DFT (PBEsol) gives BeAg2SnSe4 [I-4, No. 82] a me* of 0.06 m_e.

TASK predicts that AtBr2F [Cmc21, No. 36] has a me* of 1.04 m_e.